{"formula": "BeCuGaS₃", "sg": "Cm", "xc": "HSE06", "S-site bond length averaged over the 4 nearest neighbours [angstrom]": 2.243}